At the HSE06 level, RaSb2O6 (10-11) in P-31m (11.0 Å thick film) shows a surface energy σ of 0.78 J m⁻².
According to GGA-PBEsol, Ca4Mg (110) in I4/m (6.8 Å thick film) has a surface energy σ of 0.54 J m⁻².